{"formula": "a shorted capacitor of polar (Pca21) ZrO2 (001) between Ti-ended TiN(111) electrodes", "case": "8 cation planes thick, rock-salt TiN strained to fit the film, abrupt single-domain model, polarization counted from cubic fluorite, with 1/2 O added and 1/2 H added for each outermost cation at its top interface, polarized toward the top interface", "xc": "LDA on r²SCAN+rVV10 geometries", "remark": "not checked against measurements; includes any change in the interface's reconstruction", "ΔEOH relative to the stoichiometric interface, O₂ and H₂ references at 0 K, uncorrected [eV per OH added]": -6.63}
{"formula": "polar o-phase (Pca21) Hf₀.₅Zr₀.₅O₂(001) with RuAl(110) top and bottom contacts shorted together", "case": "8 cation planes thick, ordered alloy, CsCl-type RuAl strained to fit the film, abrupt single-domain model, polarization counted from cubic fluorite, with 1/2 O added and 1/2 H added for each outermost cation at its top interface, polarized away from the top interface", "xc": "spin-polarized r²SCAN+rVV10 on geometries relaxed without spin", "remark": "not checked against measurements; includes any change in the interface's reconstruction", "ΔEOH relative to the stoichiometric interface, O₂ and H₂ references at 0 K, uncorrected [eV per OH added]": -4.23}
{"formula": "Ru/o-HfO₂/Ru stack in short circuit ((111)-oriented Pca2_1 film, (0001)-oriented metal)", "case": "6 cation planes thick, hcp Ru strained to fit the film, abrupt single-domain model, polarization counted from cubic fluorite, with 1/2 O added and 1/2 H added for each outermost cation at its top interface, polarized away from the top interface", "xc": "PBEsol with a finer k-mesh on r²SCAN+rVV10 geometries", "remark": "not checked against measurements; includes any change in the interface's reconstruction", "ΔEOH relative to the stoichiometric interface, O₂ and H₂ references at 0 K, uncorrected [eV per OH added]": -2.74}